DFT results

According to RPBE//r2SCAN+rVV10, the ligand transfer F* + SiHCl(CH3)2 → Cl* + SiHF(CH3)2, which hands Cl to a top Zn atom (originally bonded to 4 F and 1 O) on fluorinated wurtzite ZnO(10-10), with 11.9 F per nm² (1.34 nm² cell) (remark: r2SCAN+rVV10 missed its lab check on barriers; a lower path may exist; a more strongly bound state lies off this path; the surface is metastable, as it has a lower form) has an overall barrier height with desorption, max(Ej − Ei) for state j after state i of 1.09 eV.
According to ωB97X-D3(BJ), the gas-phase protolysis ScCp2Cl + HCl → ScCpCl2 + CpH has a length of the new scandium–chlorine bond in the first reaction product of 2.30 angstrom, a Mayer's bond order for the new scandium-chlorine bond in the first-listed product of 1.04, a q_Hirshfeld(Sc) in product 1 of 0.54 e, a r(H–C) for the bond formed in the second product of 1.11 angstrom and a Mayer bond order of the new H-C bond in the second product of 0.92.
According to ωB97M-V//ωB97X-D3(BJ), the gas-phase dissociation HfCl(NMe2)3⁺ → HfCl(NMe2)2 + NMe2⁺ (rearranged) (remark: not checked against measurements) has a ΔE_diss(0 K) of 2.51 eV.
At the ωB97X-D3(BJ) level, the gas-phase ligand exchange MoH(O)2F + SiH4 → MoH2(O)2 + SiH3F shows a length of the new molybdenum–hydrogen bond in the first reaction product of 1.72 angstrom, a Mayer's bond order for the new molybdenum-hydrogen bond in the first-listed product of 0.94, a q_Hirshfeld(Mo) in product 1 of 0.86 e, a r(Si–F) for the bond formed in the second product of 1.61 angstrom, a Mayer bond order of the new Si-F bond in the second product of 1.06 and a partial atomic charge of silicon in the second product (Hirshfeld method) of 0.43 e.